Compound  Space group  Functional  Volume [Å^3/atom]
NaPbSI  R3m, no. 160  r²SCAN+rVV10  29.2
InGa2Sn  P4/mmm  r²SCAN  22.5